{"compound": "La2Ni2GeSi", "space_group": "P4mm", "system": "Ga substituting for Si, 1 in 4", "method": "DFT-HSE06", "density of states within about 0.4 eV of the Fermi level [states/eV per atom]": 0.515}
{"compound": "tetragonal TaNb2O6 (001) surface", "space_group": "#136", "system": "thickness t = 13.1 Å", "method": "DFT-PBEsol", "surface energy [J/m²]": 1.34}
{"compound": "Mg4ZnGa", "space_group": "P4/mmm", "system": "(110) surface, 9.2 Å film", "method": "r2SCAN+rVV10", "work function [eV]": 3.92}
{"compound": "monoclinic MgYRh2Si2", "space_group": "#12", "method": "DFT-r2SCAN", "computed band gap [eV]": 0.00}
{"compound": "HfWTi2O8", "space_group": "Cmmm", "method": "DFT-PBEsol", "bulk modulus [GPa]": 235}
{"compound": "orthorhombic BaMgS2 (010) surface", "space_group": "#59", "system": "thickness t = 12.5 Å", "method": "r2SCAN+D4+SOC", "ionization energy [eV]": 4.79}
{"compound": "Mg14NiSn", "space_group": "Amm2", "system": "neutral Mg vacancy (site 2 of 7), 32-atom cell, from the pure elements", "method": "DFT-PBEsol", "formation energy [eV]": 0.81}
{"compound": "triclinic Ta2W3S8Se2", "space_group": "#1", "system": "vanadium substitutional on Ta (site 2 of 2), 1 in every 4 substituted", "method": "rev-vdW-DF2", "density of states within about 0.4 eV of the Fermi level [states/eV per atom]": 0.277}
{"compound": "tetragonal Fe2Pt3Ni", "space_group": "#123", "method": "PET-OMat-S (machine-learned potential)", "lowest optical phonon at the zone centre (negative if imaginary) [cm⁻¹]": 62.97}
{"compound": "Heusler ZrAu2In", "space_group": "Fm-3m", "system": "neutral Au vacancy, 32-atom cell, from the pure elements", "method": "r2SCAN-L", "remark": "doubtful: it includes the strain energy of another functional's geometry", "formation energy [eV]": 0.60}
{"compound": "Ho2CN2O2", "space_group": "P-3m1", "system": "Lu substituting for Ho, 1 in 8", "method": "DFT-PBEsol", "net spin moment of the cell [μB]": 28, "largest spin moment on one atom [μB]": 3.853}
{"compound": "BaAu2InSn", "space_group": "P4/nmm", "system": "(110) surface, 9.8 Å film", "method": "DFT-HSE06", "work function [eV]": 3.69}
{"compound": "monoclinic BaPdIn (010) surface", "space_group": "#12", "system": "thickness t = 4.7 Å", "method": "DFT-r2SCAN", "surface energy [J/m²]": 0.78}
{"compound": "orthorhombic FeNiB", "space_group": "#46", "method": "r2SCAN+rVV10", "computed band gap [eV]": 0.00}
{"compound": "orthorhombic SrZnGa2 (010) surface", "space_group": "#63", "system": "thickness t = 10.6 Å", "method": "BEEF-vdW", "remark": "doubtful: it includes the strain energy of another functional's geometry", "surface energy [J/m²]": 0.58}
{"compound": "CsNiBr3", "space_group": "P63/mmc", "method": "DFT-r2SCAN", "lattice constant a [Å]": 7.574, "lattice constant c [Å]": 6.269, "measured": "a = 7.5 Å (hexagonal, cell with c = 6.24 A)"}